Calculated properties

WN (Pm-3m), H trapped at a vacancy of N by PBEsol on rescaled r2SCAN geometries (remark: not checked against measurements) -> log10 of the vacancy concentration per host atom required to trap 50% of the H at 100 °C -13.1, log10 of the vacancy concentration per host atom required to trap 50% of the H at 400 °C -7.5, log10 of the vacancy concentration per host atom required to trap 50% of the H at 800 °C -5.0
copper replacing one tantalum atom 0.9 Å below the nitrogen-terminated (10-11) face of ε-phase TaN by RPBE on rescaled rev-vdW-DF2 geometries (remark: the same calculation in rev-vdW-DF2 missed its lab check on pure metals) -> Cu-for-Ta substitution energy vs. solid copper and tantalum 2.10 eV, energy change on moving the impurity to this site from an equivalent site 3.3 Å below the surface -1.43 eV